First-principles data

- interstitial O in amorphous In-Ga oxide (In:Ga = 1:5), at a site where it rests at charge 0 as a peroxide ion, with O bonded to Ga at 1.94 Å, Ga at 1.95 Å, and O bonded to Ga at 1.94 Å, Fermi level at the conduction band minimum, against ½O2: HSE (remark: a learned potential made the glass; not checked against measurements, and a related check on crystals missed; a single hole may be bound too weakly; one site in one model) formation energy (charge -1) 0.41 eV
- Ru atom dissolved interstitially in amorphous ZrO2, charge 0 e, most stable site in each amorphous cell, cell-averaged: PBEsol on r²SCAN geometries (remark: not checked against measurements; a learned potential made the glass) solution energy (against bulk Ru) 2.92 eV, solution energy (against a free Ru atom) -4.85 eV
- amorphous SiO2 film surface with an areal OH density of 4.1/nm², reaction O-H* + RuO4 → O-RuO3(OH)* at a full inhibitor layer of 1,2,4-triazole (bound by triazole + OH* → C2H2N3* + H2O; 3.4 per nm²), less one molecule per cell,, 1.45 nm² supercell, gas pressure 10 Pa: transition-state theory on optB88-vdW//r²SCAN+rVV10 (remark: not checked against measurements; one patch of a glass that a learned potential made; the product can fall back, so it assumes a further step that takes 1 s; the slab has a lower form; with estimated vibrations) log10 of the net rate per site in s⁻¹, ignoring competing reactions (150 °C) -20.7, log10 of the net rate per site in s⁻¹, ignoring competing reactions (250 °C) -19.1, log10 of the net rate per site in s⁻¹, ignoring competing reactions (350 °C) -17.9
- glassy InGaZnO4, Ga atom (bonded to 5 O; 2.92 Å from the defect) at interstitial H (charge -1; as a hydroxyl; nearest metals Ga at 2.4 Å, Zn at 2.7 Å, In at 2.7 Å, Ga at 2.9 Å and Ga at 3.0 Å): r²SCAN (remark: not checked against measurements; a learned potential made the glass; metals trap two of the electrons, and in HSE06 such forms are almost never as stable as charge +1; includes a lasting rearrangement of the glass; without the cell's charged background, about 0.2 eV higher per unit of positive charge; with the core hole its sign may differ) initial-state Ga 1s binding-energy shift (relative to its element's mean in the defect-free film) 0.21 eV, initial-state Ga 1s binding-energy shift (relative to the same atom without the defect) -0.22 eV